When CoPtNi2Si4 (space group Pm, no. 6) (uniaxial [001] strain of -2%) is calculated with DFT-PBEsol, the DOS near EF (about ±0.2 eV) is 0.274 states/eV per atom, the energy relative to the unstrained structure is 2.891 meV per atom and the uniaxial stress (+ tensile, − compressive) is -3.607 GPa.

We ran rev-vdW-DF2 on TaMoSSe3 (space group P3m1, no. 156) and found that its DOS near EF (about ±0.2 eV) is 0.442 states/eV per atom.

We ran DFT-PBE on A15 Mo3Ge and found that its DOS near EF (about ±0.2 eV) is 0.540 states/eV per atom.

We ran DFT-PBEsol on Cr2SbTe (space group P-6m2, no. 187) (biaxial ε∥ = +1.2%, (0001) plane) and found that its DOS near EF (about ±0.2 eV) is 0.572 states/eV per atom, its Fermi velocity averaged over the Fermi surface is 4.201 10⁵ m/s, its spin polarization around the Fermi energy is 29.73 %, its largest single-site spin moment (m_max) is 2.947 μ_B, its energy relative to the unstrained structure is 2.725 meV per atom and its mean in-plane stress σ∥ (positive = tensile) is 1.791 GPa.

When RuNiPtAl2 (space group I4mm, no. 107) is calculated with WC, the DOS near EF (about ±0.2 eV) is 1.153 states/eV per atom.

We ran DFT-PBE on CoNi3GeSi3 (space group Pm, no. 6) and found that its DOS near EF (about ±0.2 eV) is 0.299 states/eV per atom.

When Ti2HgC2 (space group P4mm, no. 99) (uniaxial [110] strain of +1.5%) is calculated with DFT-r2SCAN, the DOS near EF (about ±0.2 eV) is 0.282 states/eV per atom.

We ran optB88-vdW on NbWMoS6 (space group Cm) (+2% biaxial strain in the (100) plane) and found that its DOS near EF (about ±0.2 eV) is 0.332 states/eV per atom, its energy relative to the unstrained structure is 5.183 meV per atom and its mean in-plane stress σ∥ (positive = tensile) is 2.114 GPa.